Crystal & Case & Theory & Remark & Removal energy (at the easiest site found, with any ligands taken from the surface) [eV] \\
\hline
initially bare MgO(100) surface at HF coverage of 2.8 nm⁻² & removal of one surface atom as H2O(g), 1.41 nm² supercell & HSE06//r²SCAN+rVV10 & not checked against measurements; a rebuilt layer, which a real surface needn't reach; an upper bound & 1.83 \\
initially bare Cu(100), after adsorbing 3.9 H per nm² & removal of one surface atom as Cu(g), 1.01 nm² cell & r²SCAN+rVV10 & not checked against measurements; an upper bound & 4.41 \\
rearranged amorphous SiO2 with free OH groups after adsorption of 4.1 HF/nm² & removal of one surface atom as SiF4(g), 1.45 nm² supercell & rev-vdW-DF2//r²SCAN+rVV10 & not checked against measurements; a rebuilt layer, which a real surface needn't reach; an upper bound; one patch of a glass that a learned potential made & 7.14 \\
HF adsorbed on clean Ge(100)-p(2×2) with tilted dimers, 4.7 molecules nm⁻² & removal of one surface atom as GeF4(g), 1.28 nm² supercell & HSE06//r²SCAN+rVV10 & not checked against measurements; a rebuilt layer, which a real surface needn't reach; an upper bound & 2.52 \\